Formula	Symmetry	Functional	Result
Ba3F8	Cm	r2SCAN shifted to the HSE06 gap	principal refractive index at 589 nm (axis inclined 40° to c) 1.53; refractive index for 589 nm light polarised parallel to the b-axis 1.68; index of refraction at 36° to the a-axis for a wavelength of 589 nm 1.73
KLiV2O6	C2/c	r2SCAN shifted to the HSE06 gap	principal refractive index at 589 nm (axis inclined 17° to c) 1.85; refractive index for 589 nm light polarised parallel to the b-axis 1.92; index of refraction at 38° to the a-axis for a wavelength of 589 nm 1.97